Calculated properties

r2SCAN+rVV10 predicts that Tl₃Er₂YSe₆ (space group C2/m) has an average Tl Bader charge of 0.58 e, an average Er Bader charge of 1.89 e, an average Y Bader charge of 1.95 e and an average Se Bader charge of -1.24 e. r2SCAN+rVV10 gives CaIn₄SnSe₈ (space group R3m) an average Ca Bader charge of 1.48 e, an average In Bader charge of 1.21 e, an average Sn Bader charge of 1.02 e and an average Se Bader charge of -0.92 e.